{"formula": "hydroxyl-terminated bixbyite In2O3(111) (3.4 bridging OH nm⁻²) with an additional 1.1 HF nm⁻² adsorbed", "case": "1.78 nm² supercell", "xc": "r2SCAN+rVV10", "remark": "a rebuilt layer, which a real surface needn't reach; from a provisional projection", "mean ICOHP of the intact back bonds to In before the modification (surface O bonded to 1 H of the added atoms) [eV]": -3.93, "mean ICOHP of the intact back bonds to In after the modification (surface O bonded to 1 H of the added atoms) [eV]": -2.90}
{"formula": "Al2SiO5 glass", "case": "reaction Si-O + H2O → Si-OH + H-O of one molecule with one Si-O bond, for one 1.61 Å Si–O bond chosen for a low-energy transition state, attacked Si bonded to 4 O, leaving O bonded to 1 Si and 1 Al with a bond angle of 122°", "xc": "r2SCAN on r2SCAN+rVV10 geometries", "remark": "not checked against measurements; a learned potential made the glass; other bonds change too; the search is unsure in glasses with a metal", "energy of the molecule beside the bond before it reacts (relative to the free gas and the empty glass) [eV]": -0.52}
{"formula": "baddeleyite-type HfO2", "case": "substitutional gold on the hafnium site, M_tot = 1 μ_B at q = -4, M_tot = 0 μ_B at q = -5", "xc": "DD-r2SCAN", "remark": "it has rearranged away from the named sites; one charge is never the lowest (negative U); an unsure charge correction; the host also self-traps holes; such values missed their lab check", "emission width at 0 K (hole capture at charge -5) [eV]": 0.46}
{"formula": "amorphous In-Ga-Zn oxide (In:Ga:Zn = 3:2:1)", "case": "In atom (bonded to 5 O; to 6 O without the defect; 3.33 Å from the defect) at interstitial H (charge -1; as a hydroxyl; nearest metals Zn at 2.5 Å, Ga at 2.5 Å, In at 2.7 Å, In at 2.8 Å and Ga at 3.0 Å)", "xc": "r²SCAN", "remark": "such values missed their lab check, which had only other elements; a learned potential made the glass; metals trap two of the electrons, and in HSE06 such forms are almost never as stable as charge +1", "quadrupole coupling C_Q of ¹¹⁵In [MHz]": 335, "field-gradient asymmetry η": 0.79}
{"formula": "wz-AlN with a cation-site Sc concentration of 41.7%", "case": "0 GPa, Al28Sc20N48 quasirandom supercell, single configuration", "xc": "GGA-PBEsol", "longitudinal sound speed along c at open circuit [km/s]": 7.93}
{"formula": "Mn-substituted polar orthorhombic Hf0.5Zr0.5O2 with Mn on 6.25% of cation sites and 3.12% of the O sites vacant to compensate it", "case": "no applied stress, one quasirandom Hf15Zr15Mn2O62 supercell, single-domain homogeneous reversal by way of the T phase (P4_2/nmc)", "xc": "LDA", "remark": "not checked against measurements", "switching barrier [meV per formula unit]": 37.8, "energy of the reversed state relative to the start, with the dopants left in place [meV per formula unit]": 21.2, "spontaneous polarization (half the charge switched along c) [μC/cm²]": 48.3}
{"formula": "CF3CHO(a) → CF3CO(a) + H(a) on the Rh(111) facet", "xc": "harmonic transition-state theory on r2SCAN+rVV10//rev-vdW-DF2", "remark": "the same calculation in rev-vdW-DF2 missed its lab check on barriers; the slab's lower magnetic state isn't used", "log10 of the forward rate constant in s⁻¹ (200 °C)": 11.3, "log10 of the forward rate constant in s⁻¹ (300 °C)": 11.5, "log10 of the forward rate constant in s⁻¹ (400 °C)": 11.7, "log10 of the backward rate constant in s⁻¹ (300 °C, per site at unit coverages)": 5.9, "log10 of the reaction probability per collision from the gas (300 °C)": 0.0}
{"formula": "a-InGaZnO (In:Ga:Zn = 3:1:1)", "case": "In atom (bonded to 4 O at 2.02 to 2.11 Å), undefected host, quenched structure no. 3", "xc": "HSE06 on r2SCAN geometries", "remark": "such values missed their lab check, which had only other elements; a learned potential made the glass", "quadrupole coupling C_Q of ¹¹⁵In [MHz]": 235}